Cu2 Rh3 Y1 (space group P6/mmm) by r2SCAN => C_abs/V of a small sphere in water (400–700 nm) 15 μm²/μm³, C_abs/V of a small sphere in water (700–1350 nm) 3.2 μm²/μm³
Au1 Pt1 Y1 Zn1 (space group R3m) by r2SCAN => C_abs/V of a small sphere in water (400–700 nm) 24 μm²/μm³, C_abs/V of a small sphere in water (700–1350 nm) 4.7 μm²/μm³
Cu1 Ga3 Ge2 In3 (space group P6̄2m) by r2SCAN => C_abs/V of a small sphere in water (400–700 nm) 5.3 μm²/μm³, C_abs/V of a small sphere in water (700–1350 nm) 1.5 μm²/μm³
In2 Sn7 (space group P3̄1m) by r2SCAN => C_abs/V of a small sphere in water (400–700 nm) 4.5 μm²/μm³, C_abs/V of a small sphere in water (700–1350 nm) 1.3 μm²/μm³
BaAg2Ga5 (space group Immm) by r2SCAN => C_abs/V of a small sphere in water (400–700 nm) 13 μm²/μm³, C_abs/V of a small sphere in water (700–1350 nm) 3.7 μm²/μm³
Au1 N1 Sc3 (space group Imma) by r2SCAN => C_abs/V of a small sphere in water (400–700 nm) 16 μm²/μm³, C_abs/V of a small sphere in water (700–1350 nm) 7.5 μm²/μm³
Co2 Mo1 Zn1 (space group Fm3̄m) by r2SCAN => C_abs/V of a small sphere in water (400–700 nm) 6.8 μm²/μm³, C_abs/V of a small sphere in water (700–1350 nm) 1.5 μm²/μm³
Au2 Ba3 Pt7 (space group R3̄m) by r2SCAN => C_abs/V of a small sphere in water (400–700 nm) 16 μm²/μm³, C_abs/V of a small sphere in water (700–1350 nm) 3.8 μm²/μm³
Ga1 Ni1 Si1 (space group P4/nmm) by r2SCAN => C_abs/V of a small sphere in water (400–700 nm) 15 μm²/μm³, C_abs/V of a small sphere in water (700–1350 nm) 6.4 μm²/μm³
As1 Ge3 Te4 Y8 (space group R3̄m) by r²SCAN+rVV10 => C_abs/V of a small sphere in water (400–700 nm) 13 μm²/μm³, C_abs/V of a small sphere in water (700–1350 nm) 4.0 μm²/μm³
CaPd4ZnGa2 (space group R-3m) by r2SCAN => C_abs/V of a small sphere in water (400–700 nm) 31 μm²/μm³, C_abs/V of a small sphere in water (700–1350 nm) 4.5 μm²/μm³
Ag1 Bi1 La1 O1 (space group P4/nmm) by r2SCAN => C_abs/V of a small sphere in water (400–700 nm) 8.1 μm²/μm³, C_abs/V of a small sphere in water (700–1350 nm) 19 μm²/μm³